First-principles data

silver orthosilicate (P42/n), (001) surface, slab thickness = 7.0 Å by SevenNet-l3i5 (machine-learned potential) → surface energy per unit area 0.57 J m⁻²
Pd2Au3CuSn6 (C2/m), (110) surface, slab thickness = 8.2 Å by PET-OMat-S (machine-learned potential) → surface energy per unit area 0.66 J m⁻²
CdZn2S2Se (R3m), (11-20) surface, slab thickness = 7.9 Å by r2SCAN → surface energy per unit area 0.32 J m⁻²
rocksalt plutonium monobismuthide, (110) surface, slab thickness = 13.4 Å by PET-OMat-S (machine-learned potential) (remark: not the ground state) → surface energy per unit area 0.77 J m⁻²
La3BiSe2 (P-3m1), (10-10) surface, slab thickness = 11.4 Å by r2SCAN+D3(BJ)-ATM → surface energy per unit area 1.12 J m⁻²
ordered W0.625Mo0.375 (P4/mmm), (110) surface, slab thickness = 8.9 Å by PET-OMat-S (machine-learned potential) → surface energy per unit area 3.04 J m⁻²
SrHfPd2 (P4/mmm), (110) surface, slab thickness = 4.8 Å by optB88-vdW (remark: doubtful: it includes the strain energy of another functional's geometry) → surface energy per unit area 1.09 J m⁻²
CsTlTe (P3m1), (11-20) surface, slab thickness = 9.9 Å by LDA (remark: doubtful: it includes the strain energy of another functional's geometry) → surface energy per unit area 0.23 J m⁻²
CoNiSi (Pnma), (110) surface, 5.9 Å film by PET-OMat-S (machine-learned potential) → surface energy per unit area 2.27 J m⁻²
FrPbSb (C2/m), (110) surface, 8.6 Å film by PET-MAD-S 1.6 (machine-learned potential) → surface energy per unit area 0.28 J m⁻²
Ti5V7 (P-3m1), (10-10) surface, slab thickness = 8.6 Å by HSE12s (remark: doubtful: it includes the strain energy of another functional's geometry) → surface energy per unit area 1.85 J m⁻²
Ga6Sn (P4/nbm), (101) surface, 9.4 Å film by PBEsol → surface energy per unit area 0.61 J m⁻²
AgZnInTe3 (Cm), (010) surface, slab thickness = 8.9 Å by vdW-DF3-opt1 (remark: doubtful: it includes the strain energy of another functional's geometry) → surface energy per unit area 0.36 J m⁻²
RhIn4 (P4/mmm), (001) surface, slab thickness = 17.9 Å by PET-MAD-S 1.6 (machine-learned potential) → surface energy per unit area 0.65 J m⁻²
TmZnSn2 (P4/nmm), (100) surface, 4.4 Å film by PBEsol → surface energy per unit area 0.90 J m⁻²
Nb5Ru6Pt (Immm), (001) surface, 19.0 Å film by PBEsol → surface energy per unit area 2.74 J m⁻²
Ti3Ru2 (P4/mmm), (110) surface, 8.6 Å film by HSE12 (remark: doubtful: it includes the strain energy of another functional's geometry) → surface energy per unit area 2.74 J m⁻²
tetragonal yttrium niobate (I41/a), (001) surface, slab thickness = 13.6 Å by r2SCAN → surface energy per unit area 1.00 J m⁻²
Bi2AsS2 (C2/m), (010) surface, 8.1 Å film by PBEsol → surface energy per unit area 0.59 J m⁻²
Ga2NP (Pmc21), (110) surface, 12.1 Å film by PBEsol → surface energy per unit area 0.73 J m⁻²
TiRu6Si5 (Cmmm), (010) surface, slab thickness = 12.4 Å by r2SCAN+SOC (remark: doubtful: it includes the strain energy of another functional's geometry) → surface energy per unit area 1.65 J m⁻²
HfTa4Nb5 (P4/mmm), (110) surface, slab thickness = 9.3 Å by PBEsol → surface energy per unit area 2.30 J m⁻²
Sr2AgGe2 (C2/m), (001) surface, slab thickness = 9.8 Å by HSE06 (remark: doubtful: it includes the strain energy of another functional's geometry) → surface energy per unit area 0.99 J m⁻²
Ti4CuBi2 (I4/mcm), (101) surface, slab thickness = 10.9 Å by PBEsol → surface energy per unit area 1.56 J m⁻²
Sr2NiCu (P63/mmc), (10-10) surface, slab thickness = 3.6 Å by PBEsol → surface energy per unit area 0.87 J m⁻²
Mg2Cd3S4Te (R3m), (11-20) surface, slab thickness = 8.3 Å by LDA (remark: doubtful: it includes the strain energy of another functional's geometry) → surface energy per unit area 0.47 J m⁻²
ordered YTe0.5S0.5 (R3m), (11-20) surface, slab thickness = 5.9 Å by r2SCAN → surface energy per unit area 0.97 J m⁻²
Ca3MgIn (Cmcm), (001) surface, slab thickness = 8.2 Å by PBEsol → surface energy per unit area 0.66 J m⁻²
LaAg2Sn2 (I4/mmm), (100) surface, 4.5 Å film by PET-OMAD-S (machine-learned potential) → surface energy per unit area 0.88 J m⁻²
Hg3SeTe2 (Imm2), (010) surface, 20.3 Å film by r2SCAN+D3(BJ)-ATM+SOC (remark: doubtful: it includes the strain energy of another functional's geometry) → surface energy per unit area 0.24 J m⁻²
LaAg2Zn (R-3m), (10-10) surface, slab thickness = 7.9 Å by LDA (remark: doubtful: it includes the strain energy of another functional's geometry) → surface energy per unit area 1.05 J m⁻²
IrCu3 (P4/nmm), (100) surface, slab thickness = 4.0 Å by r2SCAN → surface energy per unit area 2.15 J m⁻²